At the BEEF-vdW level, an atomically thin sheet of HfSn2S4Se2 (space group C2/m) (2 layers thick) shows a CBM effective mass of 0.69 m_e.

At the r²SCAN+D3(BJ)-ATM level, MgBiO3 (space group R-3) shows a CBM effective mass of 0.68 m_e.